crystal, space group, case, functional, remark, bulk modulus B [GPa]
magnesium vanadium oxide MgV2O4, Fd-3m, on the lattice of MgCo2O4, PET-OMat-S (machine-learned potential), -, 278
CaPb2B6O12, R-3, -, MACE-MPA-0 (machine-learned potential), -, 39
Ti-Cr-Ir compound TiCrIr6, P-6m2, -, DFT-HSE06, -, 358
rubidium potassium titanium chloride RbKTiCl6, I-4, on the lattice of RbKZrCl6, DFT-PBEsol, -, 6
ordered CoIr2Ga0.5Al0.5, P4/mmm, -, r2SCAN+rVV10, -, 264
CdMg4S2Se3, I-4m2, -, PET-OMat-S (machine-learned potential), -, 48
barium gallium germanide Ba4Ga3Ge, Pmm2, -, MACE-MPA-0 (machine-learned potential), -, 24
barium tin sulfide BaSn3S4, Cmmm, on the lattice of BaPb3S4, DFT-r2SCAN, -, 45
GaLaB2O6, R-3, on the lattice of YGaB2O6, DFT-PBEsol, -, 212
Fe-Pt-Pd compound Fe2Pt3Pd7, C2/m, -, EAM (force field), -, 236
Mn-Fe-Co-Zn compound Mn8FeCoZn2, I4/mmm, -, DFT-PBEsol, not the ground state; doubtful, 172
gamma-MoC, -, -, DFT-r2SCAN, -, 364